DFT results

Calculations on In3Bi3Se7S [R3m] with DFT-PBEsol yield an average volume per atom of 29.5 Å3/atom.

Calculations on Li9MgCo2O3 [P-3m1, #164] with PET-OMat-S (machine-learned potential) yield an average volume per atom of 12.7 Å3/atom.